crystal, space group, case, functional, remark, result
wurtzite GaN, -, "Fe–N complex (Fe_Ga–N_i), spin magnetic moments of 4 and 3 μB in charge states 0 and -1, respectively", DFT-r2SCAN, such values missed their lab check, "energy released on relaxing charge state 0 from the equilibrium geometry of charge state -1 to its own 0.51 eV; SHR in charge state 0, from the geometry of charge state -1 14; 1D effective phonon energy ħΩ, charge 0, 0/-1 CCD 30 meV; energy released on relaxing charge state -1 from the equilibrium geometry of charge state 0 to its own 0.73 eV; SHR in charge state -1, from the geometry of charge state 0 15; 1D effective phonon energy ħΩ, charge -1, 0/-1 CCD 42 meV"
low quartz (SiO2), -, "B in an interstitial position (B_i), total magnetic moment 1 μB for q = 0 and 0 μB for q = -1, metastable configuration at q = -1", HISS, one charge is never the lowest (negative U); a lower electronic state was found; such values missed their lab check, energy released on relaxing charge state 0 from the equilibrium geometry of charge state -1 to its own 2.70 eV; energy released on relaxing charge state -1 from the equilibrium geometry of charge state 0 to its own 2.30 eV
4H-SiC, -, "S–C complex (S_C–C_i), at the h site of C, total magnetic moment 0 μ_B for q = 0 and 1 μ_B for q = -1", DFT-HSE06, it has rearranged away from the named sites; from an extrapolated curve; such values missed their lab check, "energy released on relaxing charge state -1 from the equilibrium geometry of charge state 0 to its own 0.41 eV; SHR in charge state -1, from the geometry of charge state 0 6.9"
InGaZnO4, P2/m, "Al on Ga's site next to a vacancy of Zn, with its cations ordered, net spin 1 μB at charge +1 and 0 μB at charge 0", DFT-r2SCAN, one charge is never the lowest (negative U); the spin is unsure; from an extrapolated curve; such values missed their lab check, "energy released on relaxing charge state +1 from the equilibrium geometry of charge state 0 to its own 0.70 eV; SHR in charge state +1, from the geometry of charge state 0 23"